DFT results

| Compound | Space group | Method | D(E) averaged from about 0.2 eV below to about 0.2 eV above E$_F$ [states/eV per atom] | Average v$_F$ [10⁵ m/s] |
|---|---|---|---|---|
| SrMgAgZn | R3m | r2SCAN+SOC | 0.529 | 6.566 |